We ran r2SCAN+D3(BJ) on Cl2Se3 (P21/c) and found that its mean radius of the first coordination shell around the selenium site is 2.711 angstrom.